We ran PET-OMAD-S (machine-learned potential) on SnGeSi6 (P-42m) (biaxial ε∥ = -2.4%, (001) plane) (remark: without LO-TO splitting) and found that its top zone-centre optical mode is 478 cm⁻¹.
When InAcSe2 (R-3m) is calculated with PBEsol, the cell volume per atom is 33 Å³/atom.
When SnCuLiMgSe4 (I-4) is calculated with rSCAN, the computed bandgap energy is 0.9 eV.
We ran r²SCAN on CaAl2O4 (P21/m) (-0.8% biaxial strain in the (001) plane) and found that its strain energy Es is 1.744 meV per atom and its average of the two in-plane principal stresses (tension taken as positive) is -3.422 GPa.